Computed values

formula  system  functional  remark  O 1s binding energy shift in the initial-state approximation, relative to the O mean in the pristine film [eV]  defect-induced initial-state shift in the O 1s binding energy of the same atom [eV]
InGaZnO4 (amorphous, low density, 5.24 g/cm³)  O atom (neighbours Ga at 1.91 Å (which has 4 O), In at 2.14 Å (5 O), In at 2.25 Å (6 O), In at 2.38 Å (5 O); 2.7 Å from the defect) at an O vacancy holding one H (charge +1; as H on metal; the missing O was bonded to 2 In and 1 Ga; nearest metals Ga at 1.8 Å, In at 2.3 Å, In at 2.4 Å, Ga at 3.3 Å and In at 3.4 Å)  DFT-r2SCAN  not checked against measurements; a learned potential made the glass; without the cell's charged background, about 0.2 eV higher per unit of positive charge; with the core hole its sign may differ  0.36  0.58
indium gallium oxide (amorphous, 1 In per 1 Ga)  O atom (bonded to 2 In and 1 Ga; 3.02 Å from the defect) at interstitial H (charge -1; as a hydroxyl; nearest metals In at 2.4 Å, Ga at 2.5 Å, In at 2.5 Å, In at 2.7 Å and Ga at 3.0 Å)  DFT-r2SCAN  not checked against measurements; a learned potential made the glass; metals trap two of the electrons, and in HSE06 such forms are almost never as stable as charge +1; includes a lasting rearrangement of the glass; without the cell's charged background, about 0.2 eV higher per unit of positive charge; with the core hole its sign may differ  -0.54  -0.32
In-Ga-Zn oxide (amorphous, 2:1:1 metal atomic ratio)  O atom (bonded to 4 In; 3.02 Å from the defect) at interstitial H (charge +1; as a hydroxyl; nearest metals Zn at 2.5 Å, In at 2.6 Å, In at 2.7 Å, In at 2.9 Å and In at 3.2 Å)  DFT-r2SCAN  not checked against measurements; a learned potential made the glass; without the cell's charged background, about 0.2 eV higher per unit of positive charge; with the core hole its sign may differ  -0.61  0.00
amorphous Ga2O3 (a-Ga2O3)  O atom (bonded to 3 Ga; 2.65 Å from the defect) at an O vacancy holding two H (charge +2; as one H on metal and a hydroxyl; the missing O was bonded to 3 Ga; nearest metals Ga at 1.8 Å, Ga at 1.8 Å, Ga at 2.6 Å, Ga at 3.1 Å and Ga at 3.5 Å)  DFT-r2SCAN  not checked against measurements; a learned potential made the glass; without the cell's charged background, about 0.2 eV higher per unit of positive charge; with the core hole its sign may differ  0.54  0.42